With r2SCAN meta-GGA, we obtain for the (10-12) surface of Y5Pb3 [P63/mcm] a work function of 3.5 eV.